DFT results

SevenNet-0 (machine-learned potential) predicts that LuAgOS (Cmme, No. 67) has a volume of 17.2 Å³/atom.

Measurements on YTaO4 (phase not stated) find an optical gap of 5.1 eV (undoped, absorption and luminescence spectra). GGA-PBEsol gives yttrium orthotantalate (YTaO₄) (Cmc2₁, No. 36) a calculated band gap of 3.61 eV.